DFT results

Compound  Symmetry  System  Functional  Net spin on all the Hf atoms [electrons]  Net spin on all the O atoms [electrons]  Net spin on all the Os atoms [electrons]
monoclinic HfO2  P21/c  Os on Hf's site, charge -1, spin 1/2, about C1 symmetry  r2SCAN on HSE06 geometries  0.01  0.18  0.80